Calculated properties

PBEsol run on ScInAl₂N₄ in #12 finished: VRH shear modulus G = 144.9 GPa, polycrystalline Young's modulus (Hill) = 357.4 GPa, polycrystalline Poisson's ratio ν (Hill average) = 0.233, polycrystalline longitudinal sound velocity = 8.649 km s⁻¹, polycrystalline transverse sound velocity = 5.105 km s⁻¹